Simulation summary

Formula  Symmetry  System  Functional  Remark  Formation energy [eV/atom]  measured
Ba$_{3}$Ni$_{2}$O$_{6}$ (barium nickel oxide)  I4/mmm  -  BEEF-vdW  doubtful: it includes the strain energy of another functional's geometry  -1.88  -
BaSrB$_{2}$F$_{10}$  Imm2  -  DFT-PBEsol  -  -3.36  -
TiSe$_{3}$ (titanium selenide)  P2$_{1}$/m  -  r²SCAN+rVV10  doubtful: it includes the strain energy of another functional's geometry  -0.96  -
Sc-Au-Cu-Zn compound Sc$_{3}$Au$_{2}$CuZn$_{3}$  P$\bar{6}$2m  -  hybrid DFT (HSE06)  doubtful: it includes the strain energy of another functional's geometry  -0.56  -
Sc-Zr-In compound ScZr$_{4}$In  Cmmm  -  PET-OMat-S (machine-learned potential)  -  -0.17  -
V11Ir  Immm  -  r²SCAN+SOC  doubtful: it includes the strain energy of another functional's geometry  -0.21  -
Co$_{2}$VSiGe  Cmcm  -  r²SCAN+rVV10  doubtful: it includes the strain energy of another functional's geometry  -0.11  -
Mg5Pd6Sn  P2/m  -  DFT (r2SCAN)  -  -0.71  -
Ca$_{2}$Zn$_{11}$CuGe$_{4}$ (calcium zinc copper germanide)  I4/mmm  -  N12  doubtful: it includes the strain energy of another functional's geometry  -0.16  -
Ti2ZnAl3  Cmmm  -  hybrid DFT (HSE06)  doubtful: it includes the strain energy of another functional's geometry  -0.44  -
Ti-Ir-Ga compound TiIrGa$_{5}$  P4/mmm  -  optPBE-vdW  -  -0.33  -
Sr-Mg-Cd-La compound Sr$_{3}$Mg$_{3}$CdLa  I4mm  -  PET-MAD-S 1.6 (machine-learned potential)  -  -0.13  -
NiPd$_{3}$Cu$_{8}$Si$_{4}$ (nickel palladium copper silicide)  Immm  -  DFT (r2SCAN)  -  -0.19  -
Pt$_{4}$S$_{3}$Se$_{5}$  Pm  2D slab, 1-layer slab  r²SCAN+D3(BJ)  -  -0.37  -
HfTi$_{2}$C (hafnium titanium carbide)  Cmmm  -  DFT-PBEsol  -  -0.47  -
breyite (CaSiO3)  P-1  -  hybrid DFT (HSE06)  -  -3.12  formation enthalpy = -378.6 kcal/mol (β (wollastonite), 298 K)